Computed values

With r²SCAN+rVV10, we obtain for the reaction HfCl4 → HfCl3* + Cl* at a full inhibitor layer of 1,2,4-triazole (bound by triazole + OH* → C2H2N3* + H2O; 4.2 per nm²) on amorphous HfO2 with 6.7 OH per nm² (1.19 nm² cell) (remark: one patch of a glass that a learned potential made) a partial charge of the reacting O atom at the transition state from Bader analysis of -1.40 e and a partial charge of the reacting Cl atom at the transition state from Bader analysis of -0.70 e.